Formula & Symmetry & Case & Theory & Remark & Result \\
\hline
MoO2I2(a) + Si(CH3)3(a) → MoO2I(a) + SiI(CH3)3(a) on a Mo(110) surface & - & - & harmonic transition-state theory on RPBE//rev-vdW-DF2 & a bond is so stretched that an adsorbate may be little more than its pieces & log10 of the backward rate constant in s⁻¹ (300 °C, per site at unit coverages) 3.2 \\
amorphous TiO2 with 4.1 OH/nm² & - & reaction [C4H9S]* + Ru(tmm)(CO)3 → [C4H9S]Ru(tmm)(CO)2* + CO (Ru(tmm)(CO)3 = tricarbonyl(trimethylenemethane)ruthenium) at a full inhibitor layer of butanethiol (bound by BuSH + OH* → C4H9S* + H2O; 2.7 per nm²), 1.46 nm² of surface per supercell & rev-vdW-DF2//r2SCAN+rVV10 & not checked against measurements; from a constrained structure, not a true saddle; one patch of a glass that a learned potential made & transition-state energy (relative to the separated reactants) 0.79 eV; activation barrier (from the adsorbed state) 1.45 eV \\
excess Na atom dissolved in methylated organosilicate (SiCOH), one –CH3 per Si & - & q = +1, EF = Eg/2 above the VBM, average of the lowest-energy sites of all cells & PBEsol on r2SCAN geometries & not checked against measurements; the glass is a bond-switching model & solution energy (against bulk Na) -1.02 eV; solution energy (against a free Na atom) -2.17 eV \\
gaseous BH2(NHMe) & - & name: (methylamino)borane & binary-encounter-Bethe (BEB) theory on Hartree-Fock orbitals with an ωB97M-V threshold & not checked against measurements & total electron-impact ionization cross section at 100 eV 7.36 Å²; total electron-impact ionization cross section at 200 eV 5.84 Å²; total electron-impact ionization cross section at 500 eV 3.42 Å²; total electron-impact ionization cross section at 1000 eV 2.08 Å² \\
hydroxylated α-cristobalite SiO2(101) (4.9 single silanols/nm²) & - & reaction O-H* + MoO2Cl2 → O-MoO2Cl* + HCl at a full inhibitor layer of (dimethylamino)trimethylsilane (bound by SiMe3(NMe2) + H* → SiC3H9* + C2H7N; 2.5 per nm²), less one molecule per cell,, supercell area 1.63 nm², p_gas = 10 Pa & transition-state theory on r2SCAN+rVV10 & not checked against measurements; with estimated vibrations & Arrhenius activation energy of the reaction from the adsorbed state (400 °C) 0.84 eV; log10 of the prefactor of the reaction from the adsorbed state in s⁻¹ (400 °C) 13.2; log10 of the rate constant of the reaction from the adsorbed state in s⁻¹ (400 °C) 6.9; log10 of the reverse rate constant in s⁻¹ (400 °C) 10.4; log10 of the reaction probability per collision (400 °C) -5.5 \\
an O vacancy with added N near the interface of amorphous SiO2 on amorphous InGaZnO4 & - & 0.3 Å into the amorphous SiO2 from interface 1 & HSE06 hybrid DFT & one site in one model; the passivant doesn't stay bonded at the defect; its depth differs with its charge; this method missed its lab check & isotropic N-14 hyperfine coupling of the atom with the most spin (charge state +4) 16.2 MHz \\
SiO adsorbed on Al-terminated γ-TiAl(110) & - & - & rev-vdW-DF2 & some starts fell apart, so it may be short-lived & shortest bond from adsorbate O to surface Al 1.88 Å; shortest bond from adsorbate O to surface Ti 2.11 Å; shortest bond from adsorbate Si to surface Al 2.53 Å; shortest bond from adsorbate Si to surface Ti 2.64 Å; O-Si bond length within the adsorbate 1.90 Å \\
F adlayer on the mixed Al/Co-terminated CoAl(110) surface & - & slab area 0.91 × 10⁻¹⁴ cm² per cell & optB88-vdW//rev-vdW-DF2 & not checked against measurements; lies above a mixture of thinner and denser layers in rev-vdW-DF2 & mean formation energy per adsorbate (6.6 per nm², against F2(g)) -3.78 eV \\
amorphous In-Ga-Zn oxide (In:Ga:Zn = 1:2:1) & - & Ga atom (bonded to 5 O; 2.71 Å from the defect) at an O vacancy holding one H (charge +1; as H on metal; the missing O was bonded to 1 Ga and 3 Zn; nearest metals Zn at 1.7 Å, Zn at 1.9 Å, Zn at 2.1 Å, Ga at 2.7 Å and In at 3.5 Å) & LAK on r2SCAN geometries & such values missed their lab check; a learned potential made the glass; the sign means little, as η is near 1 & quadrupole coupling C_Q of ⁷¹Ga -24.6 MHz \\
reaction 1/2 Co2(CO)8(g) + 2 SiH3CH3(g) → CoSi2(s) + 4 CO(g) + 2 H2(g) + 2 CH4(g) & - & - & r2SCAN+rVV10//rev-vdW-DF2 & this method missed its lab check, putting depositions too far uphill & electronic reaction energy 1.05 eV; reaction free energy with each gas at 1 bar (200 °C) -2.43 eV; reaction free energy with each gas at 1 bar (300 °C) -3.11 eV; reaction free energy with each gas at 1 bar (400 °C) -3.78 eV \\
the aqueous equilibrium [Ga(H2O)6]³⁺ + C4H2O4²⁻ ⇌ [Ga(C4H2O4)(H2O)4]⁺ + 2 H2O & - & ligand, in any protonation state: maleate & ωB97M-V/SMD//B3LYP-D4 with 12 explicit outer waters & this method missed its lab check; the method's mean absolute error on like measurements is 1.8 log units & log10 of the binding constant at 25 °C 8.2; standard Gibbs energy of reaction at 25 °C -46.6 kJ/mol \\
one Rh atom on free-standing monolayer 1H-MoSe2 with two neighbouring empty Se columns & - & - & RPBE on r2SCAN+rVV10 geometries & the same calculation in r2SCAN+rVV10 missed its lab check & binding energy (at its deepest site, against the free atom, positive if bound) 4.52 eV; energy relative to the free atom (at the transition state for passing through) -4.16 eV; energy relative to an adatom on the pristine sheet (at its deepest site) -2.41 eV; energy relative to an adatom on the pristine sheet (at the transition state for passing through) -2.05 eV \\
second transition state in the aqueous cleavage of the Si-H bond of Si(GeH3)(SiH3)2-H (a cluster model of SiGe) by water & - & 3 further explicit waters, in pure water, associative path; at this point: Si-H breaks and 2 H transfers & B3LYP-D4/C-PCM & - & Si-H distance (bond to the leaving group) 1.772 Å; magnitude of the imaginary frequency 760 cm-1 \\
aqueous cleavage of the Si-Si bond of Si(OSiH3)(SiH3)2-SiH3 (a cluster model of silicon under its native oxide) by water & - & neat H₂O, associative path, 3 added explicit H₂O & ωB97M-V/SMD//B3LYP-D4 & this method missed its lab check; a lower path may exist & Gibbs energy barrier at 25 °C (largest rise from the reactants or any minimum reached first) 107.3 kJ/mol; log10 of the Eyring rate per bond in s⁻¹ (25 °C, in pure water) -6.0 \\
Hf impurity replacing Zr at the 180° DW on (100) in the polar o-phase (Pca2_1) of Hf0.5Zr0.5O2 & - & wall propagation with O ions staying in their original cation tetrahedra, tetragonal pattern conserved, in-register polar layers, layer-by-layer cation alternation along the c axis, defect in charge state 0 at (0.5, 0, 0.5) of the nonpolar parent phase's cell, 1 defect per 51 Å² of domain wall & r2SCAN+rVV10 & not checked against measurements; depends on the cell's width & barrier for the same area of wall without the defect 0.281 eV \\
Cu diffusion along the (21-31) twin boundary in hcp Ru & - & - & r2SCAN meta-GGA & this method missed its lab check & energy of the substitutional Cu above the most stable state of Cu there 0.00 eV; energy of the pair of substitutional Cu and a vacancy on Ru sites above the most stable state of Cu there 1.39 eV; energy of the Cu interstitial or interstitialcy above the most stable state of Cu there 1.20 eV \\
β-trisilicon tetranitride & - & C–C defect pair (C_N–C_Si), C1-symmetric defect with net charge +1 & r2SCAN meta-GGA & the structure may be metastable in r2SCAN & mean distance from C to 3 N neighbours (for the defect's C nearest to N, 84-site cell, one k-point) 1.528 Å; bond length C-C (at the defect, 84-site cell, one k-point) 1.685 Å; net spin moment 0 μB \\
N substituting for O in a stack of amorphous SiO2 sandwiched between Mo(110) electrodes, with 1.8 nm⁻² of excess O & - & in a-SiO2, 8.9 Å from the outermost atomic plane of the electrode at interface 1, coordinated by 2 Si, 8.9×10¹³ cm⁻² & r2SCAN meta-GGA & one site in one model; includes a wider rearrangement of the stack; a lone defect's would differ; not checked against measurements & formation energy at the electrode's Fermi level (against N2 molecules and O2 molecules) 4.51 eV \\
zinc blende GaN co-doped with 8.33% Li and 8.33% Nb on the cation sites & - & σ = 0, single SQS configuration, Ga40Li4Nb4N48 & r2SCAN+rVV10 & - & volume per cation site 23.12 Å³ \\
2H-MoS2 & P63/mmc & Cl on S's site next to interstitial H, 2H polytype, at the measured lattice, charge 0, Cs symmetry, local vibrational mode: the highest of 5, mainly a stretch of Mo-H & r2SCAN meta-GGA & - & anharmonic fundamental wavenumber (along this mode alone) 2033 cm-1; anharmonic first-overtone wavenumber 3961 cm-1; anharmonic fundamental wavenumber (with D in place of H) 1466 cm-1; anharmonic H/D wavenumber ratio 1.387; anharmonic change of the wavenumber (from the harmonic one) -4.7 % \\
RhAl (rhodium aluminide) & Pm-3m, #221 & carbon displaced off-center from the aluminum lattice site & RPBE & it's magnetic in only some functionals & local magnetic moment of the C defect atom along the cell's 0.31 μB \\
wurtzite GaN with Zn on 18.8% of the cation sites and compensating vacancies on 6.25% of the N sites & - & stress-free, one quasi-random Ga39Zn9N45 cell, uniform polarization reversal through the layered hexagonal structure & r2SCAN+rVV10 & - & spontaneous polarization (half the charge switched along c) 119.6 μC/cm²; mean travel of the anions relative to the cations 1.255 Å; effective charge of an anion over its travel -2.95 e \\
cubic indium monophosphide & F-43m, #216 & Pt incorporated on the In sublattice (Pt_In) & r2SCAN+rVV10 with HSE06 band edges & a further charge may be stable & highest stable charge 1 e \\
SiI3N(CH3)2(ads) → N(CH3)2(ads) + SiI3(ads) on NbSi2(10-12) with Si termination & - & - & harmonic transition-state theory on RPBE//rev-vdW-DF2 & only an estimate, as no saddle converged; further bonds break past the saddle & log10 of the backward rate constant in s⁻¹ (300 °C, per site at unit coverages) 0.8; log10 of the reaction probability per collision from the gas (300 °C) -13.1 \\
exchange reaction Pt(CH2CHCH2)2(g) + SiH2Cl2(g) → Pt(CH2CHCH2)Cl(g) + SiH2ClCH2CHCH2(g) & - & - & transition-state theory with Eckart tunneling on PBE0-D3(BJ)//ωB97X-D3(BJ) & not checked against measurements & log10 of the rate constant in cm³ molecule⁻¹ s⁻¹ (100 °C, high-pressure limit) -25.9; log10 of the rate constant in cm³ molecule⁻¹ s⁻¹ (200 °C, high-pressure limit) -23.7; log10 of the rate constant in cm³ molecule⁻¹ s⁻¹ (300 °C, high-pressure limit) -22.2; log10 of the rate constant in cm³ molecule⁻¹ s⁻¹ (400 °C, high-pressure limit) -21.1 \\
Co(0001) (clean surface) & - & reaction CoCp2 → C10H9Co* + H* (by C-H scission; CoCp2 = bis(cyclopentadienyl)cobalt), supercell area 0.84 nm², p_gas = 10 Pa & transition-state theory on optB88-vdW//r2SCAN+rVV10 & r2SCAN+rVV10 missed its lab check on sticking probabilities; crowded by its periodic images; the adsorbed molecule has a nearly broken bond; with estimated vibrations & log10 of the rate constant of the reaction from the adsorbed state in s⁻¹ (250 °C) 9.1 \\
alpha-aluminium oxide & R-3c, #167 & Si interstitial defect (Si_i), defect charge +4, concentration 1e20 cm⁻³, carrier-phonon scattering not included & r2SCAN + T-matrix and Boltzmann transport & this method missed its lab check on dopants that give free carriers; the defect's scattering is probably a little low & mean phonon-defect scattering rate from the force-constant change alone (2 THz) 2.7 ns⁻¹; mean phonon-defect scattering rate from the force-constant change alone (3 THz) 14 ns⁻¹; mean phonon-defect scattering rate from the force-constant change alone (4 THz) 43 ns⁻¹; mean phonon-defect scattering rate from the force-constant change alone (6 THz) 290 ns⁻¹; mean phonon-defect scattering rate from the force-constant change alone (8 THz) 260 ns⁻¹; mean phonon-defect scattering rate from the force-constant change alone (12 THz) 280 ns⁻¹ \\
a shorted capacitor of polar (Pca21) Hf0.5Zr0.5O2 (001) between Mo(110) electrodes & - & 8 cation planes thick, ordered alloy, bcc Mo strained to fit the film, abrupt single-domain model, polarization counted from cubic fluorite, with 1/6 O removed for each outermost cation at its top interface, polarized away from the top interface, planes counted from the interface that the polarization points away from & r2SCAN+rVV10 & not checked against measurements & density of states at the Fermi level in cation plane 1 0.11 per eV per cation; density of states at the Fermi level in cation plane 2 0.0067 per eV per cation; density of states at the Fermi level in cation plane 3 0.00036 per eV per cation; density of states at the Fermi level in cation plane 4 3e-05 per eV per cation; density of states at the Fermi level in cation plane 5 4.7e-05 per eV per cation; density of states at the Fermi level in cation plane 6 0.00063 per eV per cation \\
tetragonal (P42/nmc) HfO2 with Sb on 18.8% of the cation sites and compensating vacancies on 4.69% of the O sites & - & stress-free, one quasi-random Hf26Sb6O61 cell & DFT-LDA & the same calculation in r2SCAN+rVV10 missed its lab check; the tetragonal cell is distorted, and is tetragonal only on average & energy relative to the polar Pca21 phase -19.6 meV per formula unit \\
C11b WSi2 (114)[1-10] symmetric tilt grain boundary containing interstitial N & - & most energetically favourable site, 1 impurity atom per 0.82 nm² & r2SCAN meta-GGA & - & shortest N-Si distance from the solute 1.81 Å; shortest N-W distance from the solute 2.24 Å; Bader charge of the N solute -2.20 e; Voronoi volume of the N solute 9.6 Å³ \\
gas-phase reaction In(iPr-amd)3 → In(iPr-amd)2 + iPr-amd & - & iPr-amd: N,N'-diisopropylacetamidinato & r2SCAN-D4//PBE0-D3(BJ) & not checked against measurements & bond dissociation enthalpy at 298 K 316.7 kJ/mol \\
a-InGaZnO4 cooled at a rate of 3 × 10¹² K/s & - & Ga atom (bonded to 4 O; 3.10 Å from the defect) at an O vacancy (charge +2; the missing O was bonded to 1 In, 1 Ga and 2 Zn; nearest metals Zn at 2.1 Å, Zn at 2.3 Å, In at 2.5 Å, Zn at 3.0 Å and Ga at 3.1 Å) & LAK on r2SCAN geometries & such values missed their lab check; a learned potential made the glass; includes a lasting rearrangement of the glass & quadrupole coupling C_Q of ⁷¹Ga -21.4 MHz \\